| Formula | Symmetry | Case | Theory | Remark | Surface energy [J/m²] | measured |
|---|---|---|---|---|---|---|
| Ru$_2$GeSi | P2$_1$ | (100) surface, 9.5 Å thick film | DFT-PBE | doubtful: it includes the strain energy of another functional's geometry | 1.7 | - |
| Pd$_2$GaSb | Pmn2$_1$ | (100) surface, 7.4 Å thick film | DFT-PBE | doubtful: it includes the strain energy of another functional's geometry | 0.9 | - |
| ScInN2 | C2/m | (010) surface, 8.0 Å film | PET-MAD-S 1.6 (machine-learned potential) | - | 2.4 | - |
| PtTe2 | P-3m1 | (10-10) surface, 10.5 Å film | r²SCAN+SOC | doubtful: it includes the strain energy of another functional's geometry | 0.5 | - |
| WMoN | Imma | (110) surface, 5.9 Å thick film | DFT-PBE | doubtful: it includes the strain energy of another functional's geometry | 2.7 | - |
| ZrTiSi$_2$ | Pmn2$_1$ | (100) surface, 5.6 Å thick film | RPBE | doubtful: it includes the strain energy of another functional's geometry | 1.6 | - |
| stishovite (SiO2) | P42/mnm | (110) surface, 8.9 Å film | DFT-PBEsol | - | 1.5 | SiO2 (phase not stated): mean surface energy = 0.307 J/m² (silica) |
| Hf$_3$Ge$_2$ | P4/mbm | (100) surface, 7.1 Å thick film | MS2 | doubtful: it includes the strain energy of another functional's geometry | 2.4 | - |